Formula, Space group, Theory, Formation energy [eV per atom]
SrPbZrHfO6, I-4, DFT-PBE, -2.89